Simulation summary

With r2SCAN+U shifted to the HSE06 gap, we obtain for monoclinic SrFeF5 (P2_1/c, #14) a refractive index at long wavelengths of 1.54, an electronic permittivity of 2.36, a refractive index at 589 nm of 1.55, a birefringence at long wavelengths of 0.029, a birefringence at 589 nm of 0.031 and a Abbe number of 50. Calculations on Ca2TiTaN4 (P2/m) with r²SCAN yield a volume of 11.8 Å³ per atom. Calculations on tetragonal NiRu2Pt2 (I4/mmm, #139) with r²SCAN yield a volume of 13.7 Å³ per atom. Calculations on tetragonal Ba2YCu3O6 with r²SCAN yield an electron density of states mass of 2.3 m_e, an effective density of conduction states at 300 K of 8.9e+19 per cm³, a distance to the next conduction band of its spin of 0.00 eV, a hole mass of 3.2 m_e, a hole density of states mass of 9.4 m_e and an effective density of valence states at 300 K of 7.3e+20 per cm³. With r2SCAN+rVV10, we obtain for tetragonal Tl2HgCl2F2 (I4/mmm, #139) an electron mass (in the ab plane) of 0.93 m_e and an electron mass (along c) of 0.21 m_e. Calculations on monoclinic Y2CuS4 (P2_1/m, #11) with r²SCAN yield a unscreened plasma energy of free electrons of 3.24 eV, a least unscreened plasma energy over polarisations of 0.10 eV, a lowest plasmon of 18.10 eV, an interband onset of 1.30 eV, a sunlight absorbed by an opaque piece of 65 % and a daylight through a 10 nm film of 71 %. With r²SCAN, we obtain for Ti2Ru5AlB2 (P4/mbm) a permittivity at 633 nm (ε1) of 14 and a permittivity at 633 nm (ε2) of 25. With r²SCAN, we obtain for tetragonal Y4BSeS2 (I-4m2, #119) (remark: metallic, and in good metals electrons carry most of the heat) a bulk over shear modulus of 1.42, a longitudinal sound speed of 5.89 km/s, a transverse sound speed of 3.55 km/s, a mean sound speed of 3.93 km/s, a Debye temperature of 420 K and a minimum lattice thermal conductivity of 0.93 W/(m K).